DFT results

| formula | space group | case | measured | functional | remark | result |
|---|---|---|---|---|---|---|
| monoclinic Sr5Se3STe | Cm, #8 | - | - | PBEsol | - | hole conductivity effective mass (directional harmonic mean) 0.414 m_e; maximum phonon frequency at Γ (simulation cell) 203.7 cm⁻¹; ΔE_mix vs. I4/m Sr5Se4Te and I4/m Sr5S4Te 2.975 meV/atom |
| chalcopyrite CuGaSe2 | - | +1.6% uniaxial strain along [100], other dimensions held | unstrained CuGaSe2 (I-42d): band gap 1.68 eV (bulk) | TASK | - | theoretical band-gap energy 0.94 eV |
| orthorhombic AlNbO4 (aluminum niobium oxide) | Pnc2, #30 | +0.8% uniaxial strain along [100] | - | SevenNet-0 (machine-learned potential) | without LO-TO splitting | highest-frequency Γ mode without LO–TO splitting 826 cm⁻¹ |
| trigonal SnBi4S7 (tin bismuth sulfide) | P-3m1, #164 | -1.2% uniaxial strain along [11-20] | - | vdW-DF2 | - | cell volume per atom 28.7 A^3/atom |
| monoclinic SrRu2S4O2 | C2, #5 | +2% biaxial strain in the (001) plane | - | r²SCAN | - | lowest zone-center optical phonon frequency (negative if imaginary) 52.66 cm⁻¹ |
| Y2PtN2 | I4/mmm | - | - | MACE-MPA-0 (machine-learned potential) | - | G_Hill 76.86 GPa; VRH Young's modulus 188.5 GPa; C11 244.9 GPa; C12 82.74 GPa; C13 45.08 GPa; C33 206.5 GPa |
| HfZr4Ga | P4/mmm | - | - | r²SCAN | - | electron-phonon resistivity at 300 K 56.9 μΩ-cm |
| hexagonal Ba2Ga3Si (barium gallium silicide) | P6/mmm, #191 | -2% biaxial strain in the (11-20) plane | - | optPBE-vdW | - | cell volume per atom 27.5 A^3/atom |
| cubic Mo6IrAl intermetallic | Pm-3, #200 | - | - | vdW-DF-cx | - | theoretical band-gap energy 0.00 eV |
| chalcopyrite CuBSe2 | - | - | - | PBE0 | - | theoretical band-gap energy 3.09 eV |
| rhombohedral RuGe (ruthenium germanide) | R-3m, #166 | - | - | TM | - | average DOS within approximately ±0.2 eV of the Fermi level 1.236 states/eV per atom; mean Fermi speed 2.751 10⁵ m/s |
| rhombohedral K4BeAs2 (potassium beryllium arsenide) | R-3m, #166 | - | - | r²SCAN | without LO-TO splitting | highest-frequency Γ mode without LO–TO splitting 791 cm⁻¹ |
| cubic CaYAuAg intermetallic | F-43m, #216 | - | - | TPSS | - | theoretical band-gap energy 0.00 eV |
| cubic La2Rh6BC | Fm-3m, #225 | on the lattice of Sm2Rh6BC | - | HSE06 | - | theoretical band-gap energy 0.00 eV |
| monoclinic Ba3MoO6 (barium molybdenum oxide) | C2/m, #12 | - | - | SevenNet-l3i5 (machine-learned potential) | - | lowest zone-center optical phonon frequency (negative if imaginary) 62.54 cm⁻¹ |
| rhombohedral InScAl3N5 (indium scandium aluminum nitride) | R3m, #160 | on the lattice of InGaAl3N5 | - | PBE0 | - | theoretical band-gap energy 3.50 eV |